| Crystal | Symmetry | Functional | Result |
|---|---|---|---|
| FeN$_2$F$_2$ | C2/m | r2SCAN+rVV10 shifted to the HSE06 gap | refractive index for 589 nm light polarised at an angle of 29° to the a-axis 1.44; refractive index at 589 nm in a direction 24° from the b axis 1.45; refractive index at 589 nm at 7° to the c axis 1.55 |
| ordered Hg$_{0.5}$Cd$_{0.5}$S | Pna2$_1$ | r2SCAN+rVV10 shifted to the HSE06 gap | refractive index n$_a$ at 589 nm 2.64; RI at 589 nm (along b) 2.65; refractive index along the c axis at 589 nm 2.68 |
| Sr2NbN3 | C2/c | r2SCAN shifted to the HSE06 gap | RI at 589 nm (almost normal to the bc plane) 2.45; refractive index at 589 nm at 7° to the c axis 2.51; RI at 589 nm (along b) 2.52 |
| Ac2GeBr2 | P-3m1 | r2SCAN+rVV10 shifted to the HSE06 gap | index of refraction at 589 nm for light polarized perpendicular to the c-axis 2.33; refractive index along the c axis at 589 nm 3.11 |